{"formula": "w-AlN(0001) capacitor with IrO2-terminated SrIrO3(001) electrodes under short-circuit boundary conditions", "case": "8 cation planes thick, cubic perovskite SrIrO3 strained to fit the film, single domain, at the interface that the polarization points toward", "xc": "r2SCAN+rVV10", "remark": "not checked against measurements; an electrode reconstructed; an interface reacted", "surface density of contacts between the film's Al and the electrode's O [per nm²]": 12.0, "shortest Al(film)–O(electrode) distance [Å]": 1.73, "average Al(film)–O(electrode) contact distance [Å]": 1.84, "surface density of contacts between the film's N and the electrode's Ir [per nm²]": 2.7, "shortest N(film)–Ir(electrode) distance [Å]": 1.75, "average N(film)–Ir(electrode) contact distance [Å]": 1.78}